We ran PBEsol on LaYMgGa [P4mm] and found that its average volume per atom is 25.9 Å³/atom.
We ran PBEsol+DMFT on MoPt2 [I4/mmm, tetragonal] and found that its largest screened d-shell local moment in the paramagnetic phase is 0.112 μB, its maximum short-time (τ = 0) d-shell moment is 1.770 μB and its quasiparticle mass enhancement is 1.072.
When TiN [P-62m, hexagonal] is calculated with r²SCAN, the ρ is 4.886 g/cm³, the average nearest-neighbour interatomic distance is 2.035 Å, the cell length a is 5.100 Å, the c-axis length is 2.801 Å and the average distance from N to its 5 nearest neighbors is 2.084 Å. When TiN (cubic, Fm-3m) is measured, the density is 5.44 g/cm³ (theoretical (X-ray) density).
We ran mBEEF on BaGa3Al [I4mm, tetragonal] and found that its density of states within about 0.4 eV of the Fermi energy is 0.282 states/eV per atom.
When SrSb2 [P2_1/m, monoclinic] is calculated with r²SCAN, the average distance from Sr to its 10 nearest neighbors is 3.545 Å.
When Fe3CuBi2Sb2Te4 [Pm, monoclinic] ((1+1) SL) is calculated with r²SCAN (remark: not the ground state), the E_form is 0.15 eV/atom.
We ran SevenNet-0 (machine-learned potential) on Ga2Se2Te [I4_1md, tetragonal] and found that its E_form is -0.54 eV/atom.
We ran PBEsol on Mg2SeS [Pmc21] (1 + 1 superlattice) and found that its average volume per atom is 24.3 Å³/atom.
We ran HSE06 on MgSnSbAs [Cc, monoclinic] and found that its ρ is 4.567 g/cm³, its average nearest-neighbour interatomic distance is 2.669 Å, its cell length a is 8.947 Å, its length of lattice vector b is 8.946 Å, its c-axis length is 7.571 Å and its cell angle beta (conventional cell) is 125.4 °.
We ran r²SCAN on ordered Ta0.5Nb0.5Mo3 [P4/mmm, tetragonal] ((2+2) SL) and found that its E_form is -0.11 eV/atom.
When VWIr4 [P2/m] (1 + 1 superlattice) is calculated with HSE06, the average volume per atom is 14.1 Å³/atom.
We ran HSE06 on In8BiSb [P-3m1, trigonal] ((2+2) SL) and found that its computed energy gap is 0.00 eV.
We ran PBEsol+DMFT on CaFeRuNi3 [P6/mmm] (1 + 1 superlattice) and found that its computed energy gap is 0.00 eV.
When HfMn4Zn [F-43m, cubic] is calculated with LDA (remark: doubtful: it includes the strain energy of another functional's geometry), the E_form is -0.11 eV/atom.
We ran HSE06 on hcp Au [P63/mmc] and found that its C33 is 207.4 GPa, its C44 is 23.42 GPa, its Poisson's ratio (Voigt–Reuss–Hill average) is 0.407, its longitudinal wave velocity of the polycrystalline aggregate is 3.160 km/s, its vt (polycrystal) is 1.250 km/s and its Debye temperature derived from elastic moduli is 162.2 K. In the lab, Au (Fm-3m) shows a Poisson's ratio of 0.412 (isotropic-solid value), a longitudinal speed of sound of 3.24 km/s (approximate) and a transverse speed of sound of 1200 m/s (293 K, hard-drawn). In the lab, Au (fcc, Fm-3m) shows a Debye temperature of 165 K.
When KNaPo [P4/nmm, tetragonal] is calculated with PBEsol, the E_form is -0.84 eV/atom.
We ran PET-OMat-S (machine-learned potential) on TaVNi6 [Pmm2, orthorhombic] ((1+1) SL) and found that its B0 is 215 GPa.
When HfFeAg4 [F-43m, cubic] is calculated with SevenNet-0 (machine-learned potential), the B0 is 135 GPa.
We ran r²SCAN+D3(BJ) on GeSeS [Pmmn, orthorhombic] ((4+4) SL) and found that its onset energy of strong light absorption (abs. coeff. 10/μm) is 3.142 eV, its R at 589 nm is 23.64 %, its refractive index n (λ = 589 nm) is 2.880, its imaginary part of the refractive index at 589 nm is 0.178, its refractive index n (λ = 193 nm) is 2.210 and its imaginary part of the refractive index at 193 nm is 1.879.
We ran r²SCAN on Ta2CoAgCu4 [Pmm2] (1 + 1 superlattice) and found that its density of states within about 0.4 eV of the Fermi energy is 0.550 states/eV per atom.
We ran SevenNet-0 (machine-learned potential) on FePtMn2Ni4 [Amm2, orthorhombic] and found that its E_form is -0.07 eV/atom.
We ran PBEsol on CaNi2GeSi [P4/nmm] and found that its E_form is -0.62 eV/atom.
When Fe2GaGe [Fm-3m, cubic] is calculated with PBEsol+DMFT, the largest screened d-shell local moment in the paramagnetic phase is 0.307 μB, the maximum short-time (τ = 0) d-shell moment is 1.705 μB and the quasiparticle mass enhancement is 1.460.
When a two-dimensional structure of GaSe is calculated with HSEsol, the electron affinity χ is 3.65 eV.
When Ga2AlBP3Sb [P3m1, trigonal] ((1+1) SL) is calculated with r²SCAN, the E_form is -0.14 eV/atom.
We ran PBEsol on Rh3Ir [I4/mmm, tetragonal] and found that its E_form is -0.02 eV/atom.
When Hf3Te2Se [R32] is calculated with r²SCAN, the average volume per atom is 22.0 Å³/atom.
When CuAgP2N4 [I-4] (1 + 1 superlattice) is calculated with PBEsol (remark: doubtful), the mh* (harmonic average over directions) is 2.757 m_0.
We ran r²SCAN on Zr2Mn2Co2SnPb [Pmn2_1, orthorhombic] ((2+2) SL) (remark: doubtful: the cells may be in different spin or electronic states, so their differences needn't come from the stated change) and found that its average volume per atom is 16.9 Å³/atom.
We ran PBEsol on ordered CaCd0.5Zn0.5SeS [Pm, monoclinic] ((2+2) SL) and found that its mh* (harmonic average over directions) is 1.669 m_0.
When Hf4Fe3Ir [P4/mmm, tetragonal] is calculated with HSE06 (remark: doubtful), the E_form is -0.30 eV/atom.
We ran CHGNet 0.3.0 (machine-learned potential) on Sc2VPO8 [I-4m2, tetragonal] ((1+1) SL) and found that its B0 is 159 GPa.